First-principles data

Calculations on gaseous ZrF3(NMe2) (name: (dimethylamido)trifluorozirconium) with G0W0@ωB97X-D3(BJ)//ωB97X-D3(BJ) (remark: not checked against measurements) yield an EB of occupied level 1 (numbered from the HOMO, degenerate levels grouped) of 9.4 eV, an EB of occupied level 2 (numbered from the HOMO, degenerate levels grouped) of 12.0 eV, an EB of occupied level 3 (numbered from the HOMO, degenerate levels grouped) of 13.8 eV, an EB of occupied level 4 (numbered from the HOMO, degenerate levels grouped) of 14.4 eV, an EB of occupied level 5 (numbered from the HOMO, degenerate levels grouped) of 14.5 eV and an EB of occupied level 6 (numbered from the HOMO, degenerate levels grouped) of 14.6 eV.
Calculations on In on Si's site next to Te on Si's site in diamond cubic Si [Fd-3m] (charge 0, spin 1/2, about C3v symmetry, nucleus: Si with 4 Si at 2.35 to 2.36 Å, 5.75 Å from the atom with the most spin, mean of 3 alike) with DD-PBE0 on HSE06 geometries (remark: the cell is far too small for this state) yield a Voronoi spin population of the atom of 0.004 electrons.
Calculations on palladium diffusion by exchange with a vacancy in TiTaN2 [#141] (atomically ordered alloy, impurity substituting for nitrogen and paired with a vacant nitrogen site) with PBEsol on r2SCAN geometries (remark: the same calculation in r2SCAN missed its lab check; diffusion in real samples may be far faster) yield an activation energy for diffusion including the vacancy formation energy relative to N2 of 4.97 eV.
With RPBE on rescaled r2SCAN geometries, we obtain for a free-standing (010) slab, 1.24 nm thick, of TiSi2 [#70] (a < b < c, 18 atomic layers thick, both surfaces Si-terminated and cut 0.72 Å above the next Ti layer, ordered H adlayer of 4.9 atoms/nm² on the top surface, transport along [10-1] at 300 K) (remark: not checked against measurements) a conductance per unit width in the ballistic limit (Fermi energy shifted by -0.2 eV) of 6.74 G₀/nm, a conductance per unit width in the ballistic limit (Fermi energy shifted by -0.1 eV) of 5.92 G₀/nm, a conductance per unit width in the ballistic limit (Fermi energy shifted by +0.1 eV) of 6.05 G₀/nm and a conductance per unit width in the ballistic limit (Fermi energy shifted by +0.2 eV) of 5.90 G₀/nm.
With HISS, we obtain for the H_i-H_i associate in beta-Si3N4 (total magnetic moment 1 μB for q = -1 and 0 μB for q = -2, metastable configuration at q = -2) (remark: one charge is never the lowest (negative U); a lower electronic state was found; the pair isn't bound at some charges; such values missed their lab check) an emission linewidth at 0 K for hole capture by the -2 charge state of 0.85 eV.
Calculations on the surface reaction MoCl4* → MoCl3* + Cl* on silicon-terminated tetragonal MoSi2(112) precovered with 6.5 CH3/nm² (lateral cell area: 1.24 nm²) with harmonic transition-state theory on optB88-vdW//rev-vdW-DF2 (remark: the same calculation in rev-vdW-DF2 missed its lab check on clean surfaces' barriers; the surface itself rearranges; the layer rearranges into a higher form than its reference, and a lower one may exist; the layer has a lower arrangement that the search missed; may include a further rebuilding of the surface; may be too fast, as any rise to the separated fragments isn't counted) yield a base-10 logarithm of the forward reaction rate constant in s⁻¹ at 200 °C of 9.3, a base-10 logarithm of the forward reaction rate constant in s⁻¹ at 300 °C of 9.9 and a base-10 logarithm of the forward reaction rate constant in s⁻¹ at 400 °C of 10.3.
Calculations on the P_N-V_N associate in hexagonal GaN (C1-symmetric defect with net charge +1) with r²SCAN yield an average distance between the defect P atom and 4 neighboring Ga atoms of 2.215 angstrom and a total magnetic moment (spin contribution) of 0 μB.
Calculations on Ti on C's site in Si2CN4 [Aea2] with DD-RSH-CAM (remark: this method missed its lab check on levels) yield a ZPL energy for electron capture by the +1 charge state of 4.94 eV, a relaxation energy for electron capture in charge state +1 of 1.26 eV, an average phonon energy for electron capture in charge state +1 of 74 meV, a classical activation energy for non-radiative electron capture by a centre of charge +1 of 2.69 eV, a luminescence peak if a centre of charge +1 captures an electron radiatively of 3.68 eV and a photoluminescence linewidth at 300 K for recombination of a conduction-band electron with the defect in charge state +1 of 0.76 eV.
With rev-vdW-DF2, we obtain for an ordered monolayer of the carboxylic acid C12H25NO2 (R-COOH → RCOO* + H*, R = 11-aminoundecyl, H* on a surface anion) on clean wurtzite ZnO(10-10) (molecules packed at 3.98 per nm², 2 to a cell) (remark: this kind of calculation missed its lab check; such changes were mostly too negative) a work function shift ΔΦ on coating (vacuum-level step, excluding band bending) of -1.85 eV.
With PBEsol ΔSCF on HSE06 geometries, we obtain for an Al atom (bonded to 1 F at 1.67 Å and 3 N at 1.86 to 1.89 Å; bonded to the added F; 0.9 Å into the Al0.25Ga0.75N from the interface at the metal face (0001) of Al0.25Ga0.75N) at a Ga dangling bond (backed by three N) with added F (charge 0; at the interface at the metal face (0001) of Al0.25Ga0.75N) in a stack of Al0.25Ga0.75N with SiO2 films on its polar faces (remark: atoms' shifts narrowly missed their lab check; one small model of the interface; the passivant doesn't stay bonded at the defect; the defect has rebonded away from its first site; the frozen core made Al's shifts 12% off in test molecules) a ΔBE(Al 2p) vs. the interior average of defect-free Al0.25Ga0.75N of -0.41 eV, an aluminum 2p chemical shift excluding final-state screening, referred to the average photoemission line inside the Al0.25Ga0.75N without the defect of -0.76 eV and a total Al 2p BE shift minus its initial-state part (ref. mean line inside defect-free Al0.25Ga0.75N) of 0.35 eV.
With LAK on r2SCAN geometries, we obtain for an O atom (bonded to 2 In and 2 Zn at 1.94 to 2.47 Å) in amorphous 2:1:3 indium-gallium-zinc oxide (defect-free, melt-quenched sample 6) (remark: such values missed their lab check; a learned potential made the glass) a ¹⁷O quadrupole coupling C_Q (eQV_zz/h) of -2.73 MHz.
With rev-vdW-DF2, we obtain for the band of the C-O stretch of CO bonded to Mo (the lower in wavenumber of 2 such; 4 modes per cell) at the reacting site after the step Mo(CO)6 → Mo(CO)5* + CO* on clean Cu(111) surface (A_cell = 0.9 nm²) (remark: not checked against measurements; the product may have lower forms) an absolute IR intensity A per cell (E-field perpendicular to the surface) of 14 km/mol.
With PBE0-D3(BJ)/SMD//B3LYP-D4, we obtain for the aqueous reaction HF + AlCl2(SbH2)(H2O) → AlFCl2(H2O) + SbH3 (undissociated molecules at 1 mol/L in pure water, no explicit solvent) (remark: checked against only a few measurements; the continuum hydrates HF too weakly) a change in Gibbs energy on reaction at 25 °C of -118.6 kJ/mol.
With r²SCAN, we obtain for (100) cleavage of CdTe [#216] (complementary Te- and Cd-terminated surfaces, initial interplanar distance 1.64 Å at the cleavage plane) (remark: not checked against measurements; may depend on the slab's thickness) a rigid W_sep (both faces together, unrelaxed) of 2.28 J/m2 and an ideal work of separation per severed bond (no relaxation) of 1.52 eV.
Calculations on Pt(111) with adsorbed CH3C(CH2)OH with r2SCAN+rVV10//rev-vdW-DF2 (remark: the same calculation in rev-vdW-DF2 missed its lab check on binding energies) yield a harmonic Gibbs free energy of adsorption at 10 Pa and 200 °C of -0.46 eV, a harmonic Gibbs free energy of adsorption at 10 Pa and 300 °C of -0.19 eV and a harmonic Gibbs free energy of adsorption at 10 Pa and 400 °C of 0.09 eV.
With DD-PBE0 on HSE06 geometries, we obtain for Cr_Ge in rutile GeO2 (charge +1, spin 1/2, about D2h symmetry, nucleus: Ge with 6 O at 1.86 to 1.92 Å, 3.44 Å from the atom with the most spin, mean of 4 alike) a germanium-73 quadrupole coupling constant (QCC) of 16.2 MHz and a Voronoi spin population of the atom of 0.001 electrons.
Calculations on a Zn atom (bonded to 4 O; to 5 O without the defect; 2.57 Å from the defect) at an O vacancy (charge 0; the missing O was bonded to 2 In and 2 Zn; nearest metals Zn at 1.6 Å, In at 1.9 Å, In at 2.4 Å, Zn at 2.6 Å and Ga at 3.3 Å) in amorphous In-Ga-Zn oxide (In:Ga:Zn = 1:1:2) with LAK on r2SCAN geometries (remark: such values missed their lab check; a learned potential made the glass) yield a ⁶⁷Zn quadrupole coupling constant (C_Q) of 18.1 MHz.
With r2SCAN with semicore states, we obtain for an In atom (bonded to 5 O at 2.11 to 2.28 Å) in non-crystalline In-Zn oxide of metal composition In:Zn = 5:1 (defect-free, melt-quenched sample 4) (remark: such values missed their lab check, which had only other elements; a learned potential made the glass) a ¹¹⁵In NQCC (C_Q) of 348 MHz.
Calculations on the N_S-V_W associate in 2H-WS2 [#194] (2H polytype, at the measured lattice, charge 0, Cs symmetry, local vibrational mode: the highest of 2) with PBEsol yield a harmonic wavenumber of 673 cm⁻¹.
With r2SCAN on r2SCAN+rVV10 geometries, we obtain for an N atom (bonded to C and Ta) of intact adsorbed Ta(NtBu)(NEt2)3 on bare (010) surface of NiSi (space group Pnma, b < a and b < c) (at a coverage of 0.44/nm²) (remark: the thin slab distorts; the surface is metastable, as it has a lower form; a charge-transfer final state, so the main line may lie higher) an atoms-in-molecules (AIM) charge on N with the core vacancy present and its charge counted of -1.14 e and a gain in QTAIM electron population of the adsorbate due to the core hole (exaggerates the charge transfer) of 0.59.
With r²SCAN, we obtain for an O atom (bonded to 2 In and 1 Ga; 3.52 Å from the defect) at interstitial H (charge +1; as a hydroxyl; nearest metals Zn at 2.3 Å, Ga at 2.5 Å, In at 2.6 Å, In at 3.4 Å and In at 3.4 Å) in amorphous 4:1:1 indium-gallium-zinc oxide (remark: such values missed their lab check; a learned potential made the glass; includes a lasting rearrangement of the glass) a ¹⁷O quadrupole coupling C_Q (eQV_zz/h) of 4.62 MHz and a ηQ of 0.61.
With LAK on r2SCAN geometries, we obtain for an O atom (bonded to 3 In; 3.20 Å from the defect) at interstitial H (charge +1; as a hydroxyl; nearest metals Ga at 2.4 Å, In at 2.6 Å, Ga at 2.6 Å, In at 2.9 Å and In at 2.9 Å) in amorphous 3:1:1 indium-gallium-zinc oxide (remark: such values missed their lab check; a learned potential made the glass) a ¹⁷O quadrupole coupling C_Q (eQV_zz/h) of 4.32 MHz.
With rev-vdW-DF2, we obtain for Cu(CH3CH(CH2)CH3) adsorbed on Al/Cu-terminated η2-CuAl(001) (axes b < c < a) a shortest interfacial Cu–Al bond, adsorbate Cu to surface Al of 2.44 angstrom, a shortest Cu(adsorbate)–Cu(surface) bond length of 2.49 angstrom, a shortest interfacial C–Al bond, adsorbate C to surface Al of 2.18 angstrom, an adsorbate Cu–C bond length of 2.11 angstrom and a largest C-C bond length inside the adsorbate of 1.54 angstrom.
With r2SCAN+rVV10//rev-vdW-DF2, we obtain for Ta(CH3O)4* → Ta(CH3O)3* + CH3O* on TaN(10-11) (ε phase, N-term.) (remark: the same calculation in rev-vdW-DF2 missed its lab check) a forward barrier Ea,fwd, referenced to the adsorbed reactant of 0.72 eV.